First-principles data

Q: What does RPA@r2SCAN give for CaMg2P2O8 (space group No. 147)?
A: The energy of formation is -2.94 eV/atom.